| Formula | Case | Method | Remark | Result |
|---|---|---|---|---|
| tantalum in place of an nickel atom in amorphous Ni$_{50}$Zr$_{50}$ | sample mean, one value per site | PBEsol on r2SCAN geometries | not checked against measurements; a learned potential made the glass; only 2 sites gave a value | E$_f$ of the substitutional defect relative to bulk Ta and bulk Ni 1.79 eV |
| bare Ge(100), with buckled dimers (p(2×2)) | band of the skeletal bend at N bonded to two C, Ge and Hf (mixed with the Ge-N stretch of N bonded to two C, Ge and Hf; skeletal bend at Hf bonded to two Ge and three N; the 2nd highest in wavenumber of 3 such; 3 modes per cell) at the reacting site after the step Hf(NEtMe)4 → Hf(NEtMe)3* + NEtMe*, 1.3 nm² cell | r2SCAN+rVV10 | the product may have lower forms | band composition (share of the assigned motion) 30 % |
| monoclinic ZrO$_2$ | Tc$_{Zr}$ defect, charge +1, spin 1, about C1 symmetry, nucleus: O with 1 Tc at 2.09 Å and 3 Zr at 2.19 to 2.34 Å, 2.09 Å from the atom with the most spin | HSE06 hybrid DFT | - | N$_p$↑ − N$_p$↓ in the atom's PAW sphere 0.025 electrons |
| CH$_2$CHCHCH$_2$-precovered Mo(110) (1.8 CH$_2$CHCHCH$_2$ per nm²) with adsorbed CH$_3$ | slab area 1.12 × 10⁻¹⁴ cm² per cell | rev-vdW-DF2 | the layer has a lower arrangement that the search missed | Bader net charge Q$_{ads}$ -0.54 e; work-function difference between the surface with and without the adsorbate -0.16 eV; highest harmonic vibrational frequency of the adsorbate 2820 cm-1 |